First-principles data

Formula; Case; Theory; Remark; Result
PbZrO₃ perovskite; stress-free, space group R3c, pseudocubic axes a ≤ b ≤ c; PBEsol; "not checked against measurements; the cell is polar, so this may be a frozen ferroelectric's response"; ionic dipole moment per unit volume from formal charges 41.8 μC/cm²
OH-terminated amorphous Al₂O₃ (7.2 OH nm⁻²); "reaction O-H* + MoO2Cl2 → O-MoO2Cl* + HCl at a full inhibitor layer of 1,2-ethanedithiol (bound by ethanedithiol + OH* → C2H5S2* + H2O; 2.7 per nm²), less one molecule per cell,, 1.11 nm² cell, gas at 10 Pa"; transition-state theory on optB88-vdW//r2SCAN+rVV10; "not checked against measurements; one patch of a glass that a learned potential made; the slab has a lower form; with estimated vibrations"; "base-10 logarithm of the per-site net rate in s⁻¹ at 250 °C, assuming no competing reactions 2.4; base-10 logarithm of the per-site net rate in s⁻¹ at 400 °C, assuming no competing reactions 1.7; base-10 logarithm of the per-site net rate in s⁻¹ at 550 °C, assuming no competing reactions 1.1"
two-quintuple-layer α-In₂Se₃ slab (tetrahedral sides away from the van der Waals gap) during interlayer slip from AbBcA-BaCcB to AbBcA-CbAaC; at -4% biaxial strain, sites lettered from the bottom, anions in capitals; optB86b-vdW; "not checked against measurements; a layer's own planes slip at some shifts, so it may keep its form only by symmetry; sensitive to the choice of valence shells"; "shear DW energy (FK model) 0.626 eV/nm; E_DW (tensile wall, FK model) 1.197 eV/nm; tensile domain wall width (Frenkel-Kontorova model) 6.91 nm"
C54-TiSi₂ grain boundary (asymmetric, (1̄ 1 5̄)/(2 1̄ 4), 31° misorientation); with a the shortest axis and c the longest; PBEsol; not checked against measurements; grain boundary energy per unit area 1.61 J m⁻²
the reaction CF2O* → CF2* + O* on Rh(111); -; optB88-vdW//rev-vdW-DF2; not checked against measurements; reaction energy at infinite separation of the adsorbed species -0.08 eV
non-crystalline In–Ga–Zn oxide with [In]:[Ga]:[Zn] = 2:1:2; "In atom (neighbours O at 2.11, 2.18, 2.18, 2.39, 2.40 and 2.44 Å; nearest metal Zn at 3.06 Å; 2.57 Å from the defect) at an O vacancy (charge +2; the missing O was bonded to 2 In, 1 Ga and 1 Zn; nearest metals Ga at 2.1 Å, Zn at 2.4 Å, In at 2.4 Å, In at 2.6 Å and Ga at 3.2 Å)"; r2SCAN ΔSCF; "not checked against measurements; a learned potential made the glass; without the cell's charged background, about 0.2 eV higher per unit of positive charge"; XPS chemical shift ΔE_b of the In 3d level relative to its mean in the defect-free film 0.79 eV
a-SiO₂ with a Si-CH₃ coverage of 4.1 nm⁻²; "reaction Hf(MeCp)2Me(OMe) → Hf(MeCp)2(OMe)* + Me* (opening one of the surface's Si-O bonds; Hf(MeCp)2Me(OMe) = methoxo(methyl)bis(methylcyclopentadienyl)hafnium), 1.45 nm² cell, gas at 10 Pa"; transition-state theory on rev-vdW-DF2//r2SCAN+rVV10; "this method missed its lab check on sticking probabilities; a lower path may exist; may include the release of crowding strain; one patch of a glass that a learned potential made; the slab may have a lower form"; "base-10 logarithm of the per-site net rate in s⁻¹ at 150 °C, assuming no competing reactions -21.8; base-10 logarithm of the per-site net rate in s⁻¹ at 250 °C, assuming no competing reactions -18.4; base-10 logarithm of the per-site net rate in s⁻¹ at 350 °C, assuming no competing reactions -16.1; base-10 logarithm of the per-site net rate in s⁻¹ at 450 °C, assuming no competing reactions -14.4"
Hf₀.₅Zr₀.₅O₂ in the monoclinic P21/c phase, V substituting on 12.5% of cation sites and N on 6.25% of anion sites; stress-free, one quasi-random Hf14Zr14V4O60N4 cell; r2SCAN+rVV10; -; "average dynamical charge of V, Born (transverse) 4.66 e; average dynamical charge of Hf, Born (transverse) 5.27 e; average dynamical charge of Zr, Born (transverse) 5.35 e; average dynamical charge of O, Born (transverse) -2.63 e; average dynamical charge of N, Born (transverse) -2.34 e"
O-precovered Ru(0001) (0.25 ML, hcp sites, 2×2); "O atom (in C9H9O3Ru; bonded to C, and to Ru of the surface; one of 2 alike) of the adsorbed product of the step Ru(dmbd)(CO)3 → C9H9O3Ru* + H* (Ru(dmbd)(CO)3 dissociates at a C-H bond of one of the diene's methyls; dmbd = 2,3-dimethylbutadiene), coverage 0.99 per nm²"; RPBE ΔSCF on r2SCAN+rVV10 geometries; "not checked against measurements; the product may have lower forms"; O 1s CLS after adding the surface's pre-adsorption work function (ref. O bonded to C in Ru(dmbd)(CO)₃ gas) -2.98 eV
polar o-phase (Pca21) HfO₂ (101) film with 4 layers of metal ions and vacuum on both sides; polar axis c, with 1 × (OH⁻ added on the positive face and H⁺ added on the negative face) per 36 Å² cell; r2SCAN+rVV10; not checked against measurements; "average metal–oxygen bond distance for O bonded to 2 cations at the positively poled surface 2.02 Å; avg. Bader charge of O (CN = 2, +P surface) -1.28 e; average metal–oxygen bond distance for O bonded to 3 cations at the positively poled surface 2.15 Å; avg. Bader charge of O (CN = 3, +P surface) -1.32 e; avg. OH–cation bond length (CN 2, positive polar face) 2.20 Å; mean q_Bader of OH bound to 2 cations (P+ surface) -0.69 e"
interface-adjacent O vacancy in the SiO₂/4H-SiC(11̄00) heterostructure; 0.3 Å into the amorphous SiO2 from interface 2, at a site bonded to 2 Si; HISS; "one site in one model; the same calculation in HSE06 missed its lab check"; disproportionation energy U_eff for 2 D^q → D^(q+1) + D^(q−1), q = +1 -0.21 eV
amorphous Ga-Zn oxide (Ga:Zn = 5:1); "O atom (of a hydroxyl; neighbours Ga at 1.86 Å (which has 4 O), Zn at 2.15 Å (4 O); H at 0.972 Å; 0.97 Å from the defect) at interstitial H (charge -1; as a hydroxyl; nearest metals Ga at 2.3 Å, Zn at 2.8 Å, Ga at 3.0 Å, Ga at 3.1 Å and Ga at 3.1 Å)"; LAK on r2SCAN geometries; "such values missed their lab check; a learned potential made the glass; metals trap two of the electrons, and in HSE06 such forms are almost never as stable as charge +1; the sign means little, as η is near 1"; "¹⁷O QCC (C_Q) -7.13 MHz; electric-field-gradient (EFG) asymmetry η 0.90"
amorphous InGaZnO4 (cooled at 3 K/ps); "O atom (of a hydroxyl; neighbours Zn at 1.99 Å (which has 4 O), In at 2.32 Å (6 O); H at 0.962 Å; 0.96 Å from the defect) at interstitial H (charge -1; as a hydroxyl; nearest metals Zn at 2.5 Å, Ga at 2.7 Å, Ga at 2.8 Å, Zn at 2.8 Å and In at 2.9 Å)"; r²SCAN; "such values missed their lab check; a learned potential made the glass; metals trap two of the electrons, and in HSE06 such forms are almost never as stable as charge +1"; "¹⁷O QCC (C_Q) -7.00 MHz; electric-field-gradient (EFG) asymmetry η 0.29"
Nb + Hf system (two neutral atoms in free space); lowest electronic state found, relative to the separate atoms; scalar-relativistic LDA; "not checked against measurements; lacks spin-orbit coupling, which matters here"; "interaction energy ΔE_int at 1.8 Å -2.169 eV; interaction energy ΔE_int at 2 Å -4.507 eV; interaction energy ΔE_int at 2.2 Å -4.851 eV"
the gas-phase reaction AlHI2 → AlI2 + H; -; a collision-limit estimate on ωB97M(2)//PBE0-D3(BJ); not checked against measurements; "log₁₀ of the upper-bound high-pressure-limit rate coefficient in s⁻¹ at 200 °C -20.5; log₁₀ of the upper-bound high-pressure-limit rate coefficient in s⁻¹ at 300 °C -14.0; log₁₀ of the upper-bound high-pressure-limit rate coefficient in s⁻¹ at 400 °C -9.4"
aqueous cleavage of the B-O bond of B(OH)2-OSi(OH)3 (a cluster model of borosilicate glass) by H2O2 (keeping its O-O bond); 3 further explicit waters, etchant at 1 mol/L, associative path; LC-ωPBE-D3(BJ)/SMD//B3LYP-D4; this method missed its lab check; "free energy of the pre-reaction complex with respect to the isolated reactants at 25 °C 22.7 kJ mol⁻¹; Gibbs energy change from the separated reactants to the first intermediate (adduct) at 25 °C 47.6 kJ mol⁻¹; Gibbs energy ΔG of transition state 2 (transfer of hydrogen) relative to the infinitely separated reactants at 25 °C 57.4 kJ mol⁻¹; ΔG of the second intermediate vs. separated reactants (adduct, 25 °C) 59.2 kJ mol⁻¹; Gibbs free energy of TS3 (B-O bond cleavage) relative to the separated reactants at 25 °C 62.4 kJ mol⁻¹; ΔG of the product complex vs. separated reactants (25 °C) 29.8 kJ mol⁻¹"